Calculated properties

| compound | space group | system | theory | remark | result |
|---|---|---|---|---|---|
| α-Sc | - | - | TPSS | - | density of states within about 0.2 eV of the Fermi energy 2.009 states/eV per atom; Fermi velocity averaged over the Fermi surface 2.288 10⁵ m/s |
| ZrSi4C5 | R3m | - | r2SCAN+D3(BJ) | - | E_f -0.22 eV atom⁻¹ |
| TaMo3S4Se4 | P3m1 | biaxially strained by +2% in the (0001) plane, cell otherwise fixed | rev-vdW-DF2 | - | density of states within about 0.4 eV of the Fermi energy 0.215 states/eV per atom; ΔE vs. the undeformed cell 10.77 meV/atom; half-trace of the in-plane stress tensor (compression negative) 4.467 GPa |
| MnNiCl4 | Cmmm | +1.5% shear, axes [001] and [010] | PBE | - | magnetization M 0.50 μB/atom |
| GeSb2S4 | - | atomically thin sheet | rev-vdW-DF2 | doubtful: the gap is so narrow that the bands may be crossed or inverted | calculated VBM–CBM gap 0.09 eV |
| Co2Ni3Cu3 | P4mm | (110) biaxial strain, ε = +1% | EAM (force field) | - | ΔE vs. the undeformed cell 1.070 meV/atom; half-trace of the in-plane stress tensor (compression negative) 1.470 GPa |
| HfCoVSi2 | I-4m2 | - | LDA | - | total density of states (TDOS) at EF 0.686 states/eV per atom; spin polarization near EF -15.25 %; highest spin magnetic moment among all atomic sites 0.733 μB |
| SrZrO3 | Amm2 | - | PBE | - | calculated minimum direct energy gap 3.747 eV |
| Si2Al3 | Immm | - | PBEsol | doubtful | c lattice constant 13.47 Å |
| tetrataenite (NiFe) | - | uniaxially strained by +1% along [100], zero transverse strain | EAM (force field) | - | ΔE vs. the undeformed cell 1.629 meV/atom; uniaxial normal stress (compression negative) 4.956 GPa |
| Li2HfWO6 | C2 | - | PBE | without LO-TO splitting | highest-frequency Γ mode without LO–TO splitting 764 1/cm |
| Cs2TlCoF6 | C2/m | - | r2SCAN | - | highest spin magnetic moment among all atomic sites 3.220 μB |